1. Al(CH3)F adsorbed on Al-terminated RuAl(100): RPBE//rev-vdW-DF2 (remark: the same calculation in rev-vdW-DF2 missed its lab check) formation energy (against Al(s), CH4(g), HF(g) and H2(g)) -1.08 eV
2. Σ85 (13 1 0)[001] symmetric tilt grain boundary in bcc Mo: r2SCAN + Landauer transport (remark: this method missed its lab check; may not be converged) specific resistance 0.286 fΩ m², mean electron reflection probability 26.1 %, Landauer conductance per area 0.9132 ×10¹⁵ S/m²
3. SiC (P63mc), Cu interstitial at a 1SSF(3,1) on (0001), 4H polytype, Zhdanov numbers counted towards the Si face, charge +1: r2SCAN (VASP) (remark: not checked against measurements; uncertain by about 0.005 eV from the potential step across the fault) segregation energy (on the lowest site in or beside the fault, negative if bound, from the side of the polar fault on which the guest's energy is lower) 0.014 eV
4. Au(111) (clean surface), ordered monolayer of the thiol C2H6S (R-SH → RS* + ½ H2, R = ethyl), 4.58 molecules per nm², 1 per cell: BEEF-vdW on rev-vdW-DF2 geometries (remark: not checked against measurements; without the herringbone reconstruction) work function of the uncoated surface 5.34 eV